First-principles data

AlN(10-10), with one F on each top Al and one H on each top N, etch step *AlF + HF(g) → *AlF-F + H (on 1 N) (HF splitting its H-F bond), 0.93 nm² cell | r²SCAN+rVV10 (remark: not checked against measurements; a higher saddle may lie on the way; the saddle covers only a later part of the step; the saddle covers only part of the step) | Ea,rev: 1.05 eV
substrate-free HfO2 film with a thickness of 5 cation layers, cut parallel to the (111) plane of the polar Pca21 crystal, c-axis polarization, per 45 Å² cell: 1 extra F⁻ on the positive side, 1 F in place of O on the negative side | one-shot HSE06 on r²SCAN+rVV10 orbitals and geometries (remark: not checked against measurements; the k-mesh can miss a band edge) | IE (positive polar face): 8.37 eV | IP on the negative side of the polarization: 7.71 eV | χ (P⁺ surface): 2.45 eV | electron affinity of the negative polar surface: 1.79 eV | calculated electronic band gap (counting any surface states): 5.92 eV
perovskite SrZrO3 with 6 Ba for Sr in 8 formula units, one quasi-random cell, stress-free, space group P21/m, pseudocubic axes a ≤ b ≤ c | PBEsol on r²SCAN+rVV10 geometries (remark: not checked against measurements; its symmetry isn't settled) | average Born effective charge of Ba along the a axis: 2.67 e | average Born effective charge of Ba along the b axis: 2.68 e | average Born effective charge of Ba along the c axis: 2.79 e | average Born effective charge of Sr along the a axis: 2.55 e | average Born effective charge of Sr along the b axis: 2.52 e | average Born effective charge of Sr along the c axis: 2.71 e
amorphous Ta2O5 with 4.7×10¹⁴ OH/cm², reaction C5H13O2Si* + H* → C3H8 + C2H6O2Si* at a full inhibitor layer of trimethoxy(propyl)silane (bound by Si(nPr)(OMe)3 + H* → SiC5H13O2* + CH4O; 1.6 per nm²), 1.27 nm² surface unit cell | transition-state theory on HSE06-D3(BJ)//r²SCAN+rVV10 (remark: r2SCAN+rVV10 missed its lab check on layers' densities and losses; one patch of a glass that a learned potential made; the slab has a lower form; with estimated vibrations) | decadic logarithm of the rate constant for the forward step in s⁻¹ at 250 °C: -4.4
aqueous conversion of [In(C4H4NO2)(H2O)5]²⁺ (octahedral, singlet, ligand bound by 1 amide N) to [In(C4H4NO2)(H2O)6]²⁺ (pentagonal bipyramidal, singlet, ligand bound by 1 amide N), balanced by liquid water; ligand, in any protonation state: succinimidate | ωB97M-V/SMD//B3LYP-D4 with no outer waters (remark: not checked against measurements) | ΔG° at 25 °C: 20.9 kJ/mol
gas-phase abstraction Rh(cod)Cp + OH → Rh(cyclo[CH2CH2CHCHCH2CHCHCH])Cp + H2O, cod: 1,5-cyclooctadiene | ωB97M-V//ωB97X-D3(BJ) (remark: this method missed its lab check on activation energies) | activation enthalpy at 298 K relative to the separated reactants on the doublet surface: -2.5 kJ/mol
oxygen vacancy in Pt(111)/a-SiO2/Pt(111) stack, 1.5 Å from the outermost electrode layer at interface 1, site with 2 Pt + 1 Si nearest neighbours, areal density 9.9×10¹³ cm⁻² | GGA-PBEsol (remark: one site in one model) | Bader electron transfer from the defect to the electrode: 0.96
amorphous-phase InGaZnO4, O atom (bonded to 2 In and 2 Zn; 2.97 Å from the defect) at an O vacancy holding two H (charge 0; as two H on metals; the missing O was bonded to 1 In, 1 Ga and 1 Zn; nearest metals Ga at 1.8 Å, Zn at 2.2 Å, In at 2.3 Å, Zn at 2.8 Å and Ga at 3.6 Å) | r²SCAN (remark: such values missed their lab check; a learned potential made the glass; includes a lasting rearrangement of the glass) | nuclear quadrupole coupling constant C_Q of ¹⁷O: -1.61 MHz | ηQ: 0.84
AlN (wurtzite), Mg content 16.7% and Zr content 16.7% of cation sites, (0001) film, -1% epitaxial strain, one Al32Mg8Zr8N48 SQS supercell | GGA-PBEsol (remark: not checked against measurements) | a: 3.218 Å | lattice constant c: 5.089 Å
substrate-free Hf0.5Zr0.5O2 film with a thickness of 6 cation layers, cut parallel to the (001) plane of the polar Pca21 crystal, polar axis c, Hf and Zr in alternate planes, at +3% biaxial strain, bare, faces named by its polarization as cut | LDA on r²SCAN+rVV10 geometries (remark: not checked against measurements) | energy of the bulk counterpart under the same strain above the strain-free bulk P21/c phase: 170.2 meV per cation
MgRuSn4 in I4/mcm, no. 140, geometry optimized at the r²SCAN level | HSE06 + Boltzmann transport with a constant mean free path (remark: the same calculation in r2SCAN missed its lab check; the mean Hall coefficient's sign depends on the scattering that is assumed; so anisotropic that a polycrystal's value can lie far from the mean) | initial slope dρ_H/dB of the ordinary Hall resistivity for B ∥ a at 295 K (negative if electron-like): -14.6 ×10⁻¹⁰ m³/C | normal Hall coefficient at 295 K in a weak magnetic field parallel to c (negative for n-type conduction): -19.6 ×10⁻¹⁰ m³/C | direction-averaged ordinary low-field Hall coefficient RH at 295 K (negative for electrons): -16.3 ×10⁻¹⁰ m³/C
dissociative attachment of a free electron to WF4(NH2) (gas phase, products WF3(NH2)⁻ and F) | B2GP-PLYP-D3(BJ)//ωB97X-D3(BJ) (remark: not checked against measurements) | thermochemical reaction threshold ΔE(0 K): 3.94 eV
gaseous (hexafluoroacetylacetonato)(vinyltrimethylsilane)copper (Cu(hfac)(vtms)), C atom (bonded to H, C, Si and Cu), isolated gas-phase molecule | PBEsol ΔSCF on r²SCAN+rVV10 geometries (remark: its lab check passed, but lacked some of these elements) | C 1s BE (vs. E_vac, one-point calibration to experiment): 290.29 eV | C 1s binding energy shift relative to C bonded to 4 H in gas-phase CH4: -0.55 eV
gas-phase reaction Hf(nBu)Cl3 → HfHCl3 + C4H8, C4H8: 1-butene | CCSD(T)//PBE0-D3(BJ) (remark: not checked against measurements; the saddle lies below the separated products) | one-step enthalpy of the transition state relative to the reactants at 298 K: 115.0 kJ/mol
rocksalt magnesia, gallium at the magnesium position (Ga(Mg)), in the q = +1 charge state | r²SCAN (remark: such values missed their lab check) | ΔEB(O 1s) relative to the perfect crystal (initial state, mean of 6 atoms 2.0 Å from the defect centre): 0.98 eV
3.12 cat.% Ge-doped tetragonal Hf0.5Zr0.5O2 (P42/nmc) with 3.12% uncompensated O vacancies per O site, unstressed, disorder represented by a single Zr16Hf15GeO62 quasirandom cell | r²SCAN+rVV10 | effective coordination number of oxygen: 3.3 | average bond length lav of O: 2.139 Å